Simulation summary

We ran optB88-vdW//rev-vdW-DF2 on the reaction CH3CH2C* → CH3CHC* + H* on Si-terminated PtSi(011) (axes b < a < c) (remark: the same calculation in rev-vdW-DF2 missed its lab check; the surface itself rearranges) and found that its activation barrier from the adsorbed reactant is 0.80 eV. We ran optB88-vdW//rev-vdW-DF2 on Ta(NH3)I4* → Ta(NH2)I4* + H* on the N-terminated ε-TaN(10-11) surface (remark: the same calculation in rev-vdW-DF2 missed its lab check; only an estimate, as no saddle converged; further bonds break past the saddle) and found that its activation barrier from the adsorbed reactant is 0.83 eV. We ran rev-vdW-DF2 on the reaction (Cp)* → CHCHCHCHCH* on Rh(111) precovered with 3.0 I per nm² (1.01 nm² of surface per periodic cell) (remark: this method missed its lab check on clean surfaces' barriers) and found that its activation barrier from the adsorbed reactant is 1.24 eV, its reverse activation barrier from the adsorbed product is 0.75 eV and its energy of the transition state less that on the clean surface, both relative to the gas is 0.26 eV. When the decomposition of surface-bound CH3N(CH)CH2CN(CH2)CH3 to surface-bound CH3N(CH)CH2CN(CH)CH3 and hydrogen adatom on Co(0001) is calculated with optB88-vdW//rev-vdW-DF2 (remark: the same calculation in rev-vdW-DF2 missed its lab check; the program warned about an electronic state), the activation barrier from the adsorbed reactant is 0.41 eV. When the reaction Ti(cyclo[CCHCHCHCH])(Cp)* → Ti(Cp)* + cyclo[CCHCHCHCH]* on Si-terminated C49-TiSi2(021) (axes a < c < b) is calculated with RPBE//rev-vdW-DF2 (remark: the surface itself rearranges), the activation barrier from the adsorbed reactant is 1.12 eV. When the decomposition of surface-bound CH3C(O)CHC(CH2)O to surface-bound CH3C(O)CHCCH2 and oxygen adatom on Mo(321) is calculated with RPBE//rev-vdW-DF2, the activation barrier from the adsorbed reactant is 0.40 eV. We ran r2SCAN+rVV10//rev-vdW-DF2 on the reaction Ti(N(CH3)2)2Cl* → Ti(N(CH3)2)Cl* + N(CH3)2* on Al-terminated Al3Ti(110) (remark: the same calculation in rev-vdW-DF2 missed its lab check; may include the slab's own magnetism) and found that its activation barrier from the adsorbed reactant is 0.84 eV. When the decomposition of surface-bound CH2C(CH2)O to surface-bound CH2C(CH)O and hydrogen adatom on Ir(111) is calculated with r2SCAN+rVV10//rev-vdW-DF2 (remark: the same calculation in rev-vdW-DF2 missed its lab check), the activation barrier from the adsorbed reactant is 1.19 eV. We ran rev-vdW-DF2 on the reaction Ru(dmpd)2* → Ru(dmpd)* + dmpd* on Ru(0001) (dmpd: 2,4-dimethylpentadienyl) (remark: this method missed its lab check; the saddle is mainly another motion than the bond's breaking; further bonds break past the saddle) and found that its activation barrier from the adsorbed reactant is 0.89 eV and its energy of the transition state relative to the gas-phase reactant is -0.22 eV. We ran optB88-vdW//rev-vdW-DF2 on the reaction SiH3CH2CHCH2* → CH2CHCH2* + SiH3* on Si-terminated CoSi2(111) (remark: the same calculation in rev-vdW-DF2 missed its lab check) and found that its activation barrier from the adsorbed reactant is 1.19 eV and its energy of the transition state relative to the gas-phase reactant is 0.59 eV. We ran optB88-vdW//rev-vdW-DF2 on the decomposition of chemisorbed or physisorbed Ni(CH2CHCH2)2 to surface-bound Ni(CH2CHCH2)(CH2CHCH) and H on Ni/Si-terminated NiSi(111) (remark: the same calculation in rev-vdW-DF2 missed its lab check) and found that its activation barrier from the adsorbed reactant is 1.21 eV and its energy of the transition state relative to the gas-phase reactant is -2.04 eV. We ran optB88-vdW//rev-vdW-DF2 on the reaction C2H2* → CHC* + H* on Si-terminated TaSi2(10-12) (remark: the same calculation in rev-vdW-DF2 missed its lab check) and found that its activation barrier from the adsorbed reactant is 0.99 eV and its energy of the transition state relative to the gas-phase reactant is -1.58 eV.